Formula	Space group	Case	Functional	¹⁷O isotropic hyperfine coupling constant [MHz]	Anisotropic ¹⁷O hyperfine coupling constant b (A∥ = a + 2b) [MHz]	¹⁷O CQ [MHz]	Spin density integrated over the atom's Voronoi cell [electrons]
monoclinic HfO2	P21/c	La on Hf's site next to W on Hf's site, charge 0, spin 1/2, about C1 symmetry, nucleus: O with 1 W at 1.93 Å, 1 Hf at 2.09 Å and 1 La at 2.44 Å, 1.93 Å from the atom with the most spin	DD-PBE0 on HSE06 geometries	0.43	-9.21	-3.36	0.058